DFT results

When single Pd atom on freestanding pristine monolayer InSe (adsorption minimum, periodically repeated 64-atom sheet) is calculated with r²SCAN+rVV10, the highest filled level relative to the vacuum (on the atom's side) is -6.05 eV and the lowest empty level relative to the vacuum (on the atom's side) is -4.27 eV.
When a top Ni atom (originally bonded to 5 Cl) carrying 2 N2H4 on NiCl2(10-14) facet (1.44 nm^2 surface supercell) is calculated with r²SCAN+rVV10, the Bader charge of the Ni atom is 1.14 e, the total Bader charge of the ligands is 0.35 e, the outward displacement of the Ni atom is 0.37 Å, the length of the Ni atom's shortest bond to the surface is 2.38 Å and the number of the Ni atom's remaining bonds to the surface is 4.
When the N_P defect in zinc-blende indium phosphide (F-43m, No. 216) (uncharged) is calculated with PBEsol (partly with r²SCAN force constants) + T-matrix and Boltzmann transport (remark: the same calculation in r2SCAN missed its lab check), the threshold defect concentration (lowering the lattice thermal conductivity at 300 K by 10%) is 1.5e+19 cm⁻³ and the threshold defect concentration (lowering the lattice thermal conductivity at 300 K by 50%) is 2.6e+20 cm⁻³.
We ran LAK on r²SCAN geometries on a Ga atom (with a share of the trapped electrons; neighbours O at 1.86, 1.86 and 1.94 Å; nearest metal Ga at 2.46 Å; 3.51 Å from the defect) at an O vacancy holding one H (charge -1; as H on metal; the missing O was bonded to 2 In and 2 Zn; nearest metals In at 2.0 Å, Zn at 2.0 Å, In at 2.5 Å, Zn at 2.8 Å and Ga at 3.6 Å) in non-crystalline InGaZnO4 (remark: such values missed their lab check; a learned potential made the glass; it may ionize in a larger cell; metals trap two of the electrons, and in HSE06 such forms are almost never as stable as charge +1; the sign means little, as η is near 1) and found that its quadrupole coupling C_Q of ⁷¹Ga is -20.5 MHz and its field-gradient asymmetry η is 0.85.